{"compound": "ZrRhAl5", "space_group": "P4/mmm", "system": "-2.4% biaxial strain in the (100) plane", "method": "HSEsol", "average DOS within approximately ±0.2 eV of the Fermi level [states/eV per atom]": 0.235}
{"compound": "PtCo3B2", "space_group": "Fmm2", "method": "DFT (r2SCAN)", "average DOS within approximately ±0.2 eV of the Fermi level [states/eV per atom]": 0.639, "spin polarization around the Fermi energy [%]": -59.59, "max. atomic spin moment m_s [μB]": 1.484}
{"compound": "orthorhombic SrCuO2", "system": "uniaxial strain ε = -2.4% along [001]", "method": "DFT (r2SCAN)", "average DOS within approximately ±0.2 eV of the Fermi level [states/eV per atom]": 0.171, "strain energy E_s [meV per atom]": 5.513, "axial stress under uniaxial loading (tensile positive) [GPa]": -5.003}
{"compound": "D019 MoCo3", "method": "TM", "average DOS within approximately ±0.2 eV of the Fermi level [states/eV per atom]": 0.656, "spin polarization around the Fermi energy [%]": -10.68, "max. atomic spin moment m_s [μB]": 0.425}
{"compound": "Zr5AlC2", "space_group": "P-6m2", "method": "revTPSS", "average DOS within approximately ±0.2 eV of the Fermi level [states/eV per atom]": 0.432}
{"compound": "MgPtGa", "space_group": "P63/mmc", "method": "WC", "average DOS within approximately ±0.2 eV of the Fermi level [states/eV per atom]": 0.307}
{"compound": "WV4", "space_group": "I4/m", "system": "+2% (001) biaxial strain", "method": "rev-vdW-DF2", "average DOS within approximately ±0.2 eV of the Fermi level [states/eV per atom]": 1.473}
{"compound": "Ca5Pb4Al", "space_group": "P4/mmm", "method": "hybrid DFT (HSE06)", "average DOS within approximately ±0.2 eV of the Fermi level [states/eV per atom]": 0.328}
{"compound": "WCrFe", "space_group": "Imma", "method": "DFT (r2SCAN)", "average DOS within approximately ±0.2 eV of the Fermi level [states/eV per atom]": 1.081}
{"compound": "Rh2Pt3Cu2", "space_group": "R3m", "method": "DFT (r2SCAN)", "average DOS within approximately ±0.2 eV of the Fermi level [states/eV per atom]": 1.216}
{"compound": "Nb5Ir", "space_group": "Cmmm", "system": "at a pressure of 4 GPa", "method": "MS-B86bl", "average DOS within approximately ±0.2 eV of the Fermi level [states/eV per atom]": 0.567}
{"compound": "Ru2CuAl4", "space_group": "R-3m", "method": "mBEEF", "average DOS within approximately ±0.2 eV of the Fermi level [states/eV per atom]": 0.270}
{"compound": "Sc4RhAu2Ga", "space_group": "R-3m", "method": "DFT-LDA", "average DOS within approximately ±0.2 eV of the Fermi level [states/eV per atom]": 0.672}
{"compound": "HfMnCoPt", "space_group": "Pmmm", "system": "-1% biaxial strain in the (001) plane", "method": "r2SCAN-L", "average DOS within approximately ±0.2 eV of the Fermi level [states/eV per atom]": 0.471, "Fermi-surface average of v_F [10⁵ m/s]": 4.061, "spin polarization around the Fermi energy [%]": -75.59, "max. atomic spin moment m_s [μB]": 3.280}
{"compound": "MgMnRh2", "space_group": "Fm-3m", "system": "constrained to the MgTaRh2 lattice", "method": "LAK", "average DOS within approximately ±0.2 eV of the Fermi level [states/eV per atom]": 0.807, "Fermi-surface average of v_F [10⁵ m/s]": 3.681, "spin polarization around the Fermi energy [%]": 33.09, "max. atomic spin moment m_s [μB]": 4.040}
{"compound": "NiAs-type molybdenum mononitride", "space_group": "P63/mmc", "system": "sheared by +5.4% between the [11-20] and [1-100] axes", "method": "DFT (r2SCAN)", "average DOS within approximately ±0.2 eV of the Fermi level [states/eV per atom]": 0.472, "Fermi-surface average of v_F [10⁵ m/s]": 6.895, "strain energy E_s [meV per atom]": 16.66, "stress in shear [GPa]": 10.18}
{"compound": "Fe6PtPdAg2", "space_group": "P4mm", "system": "constrained to the Fe6PtPdNi2 lattice", "method": "hybrid DFT (HSE06)", "average DOS within approximately ±0.2 eV of the Fermi level [states/eV per atom]": 0.361, "max. atomic spin moment m_s [μB]": 3.370}
{"compound": "CdAg4As2", "space_group": "R-3m", "system": "on the lattice of MgAg4As2", "method": "DFT (PBEsol)", "average DOS within approximately ±0.2 eV of the Fermi level [states/eV per atom]": 0.216}
{"compound": "In4N2PSb", "space_group": "Amm2", "method": "TM", "average DOS within approximately ±0.2 eV of the Fermi level [states/eV per atom]": 0.161}
{"compound": "hcp copper", "system": "+3% (0001) biaxial strain", "method": "M11-L", "average DOS within approximately ±0.2 eV of the Fermi level [states/eV per atom]": 0.279, "Fermi-surface average of v_F [10⁵ m/s]": 11.67}
{"compound": "TaTiMo5Pd", "space_group": "Immm", "method": "MS-B86bl", "average DOS within approximately ±0.2 eV of the Fermi level [states/eV per atom]": 0.987}
{"compound": "Co3Cu5", "space_group": "P4/mmm", "method": "PBEsol+SOC", "average DOS within approximately ±0.2 eV of the Fermi level [states/eV per atom]": 0.906, "max. atomic spin moment m_s [μB]": 1.603, "maximum on-site orbital magnetic moment (absolute value) [μB]": 0.094}
{"compound": "La6FeCoSn2", "space_group": "I4mm", "method": "optB86b-vdW", "average DOS within approximately ±0.2 eV of the Fermi level [states/eV per atom]": 0.691}
{"compound": "ZrTi2Mo", "space_group": "P4/mmm", "method": "DFT-LDA", "average DOS within approximately ±0.2 eV of the Fermi level [states/eV per atom]": 1.622, "Fermi-surface average of v_F [10⁵ m/s]": 2.802}